First-principles data

Task: estimate the HSE06 on r2SCAN geometries result for an In atom (bonded to 5 O; 2.67 Å from the defect) at an O vacancy holding one H (charge +1; as H on metal; the missing O was bonded to 2 In and 1 Ga; nearest metals Ga at 1.5 Å, In at 2.2 Å, In at 2.7 Å, Ga at 3.5 Å and Ga at 3.6 Å) in a-InGaZnO4 model prepared by cooling at 270 K/ps (remark: such values missed their lab check, which had only other elements; a learned potential made the glass).
Answer: quadrupole coupling C_Q of ¹¹⁵In 180 MHz

Task: estimate the r2SCAN meta-GGA result for an In atom (bonded to 6 O at 2.08 to 2.56 Å) in non-crystalline In–Ga–Zn oxide with [In]:[Ga]:[Zn] = 2:1:1 (defect-free, quenched sample 4) (remark: such values missed their lab check, which had only other elements; a learned potential made the glass).
Answer: quadrupole coupling C_Q of ¹¹⁵In -188 MHz and field-gradient asymmetry η 0.55